Compound & Symmetry & Case & Method & Mg's acceptor level above the valence-band top [eV] & Defect's deepest level, from the nearer band edge [eV] \\
\hline
Al3SbTe2Se & Pc & Mg on Al's site & r²SCAN+rVV10, against HSE06's band edges & 0.56 & 0.56 \\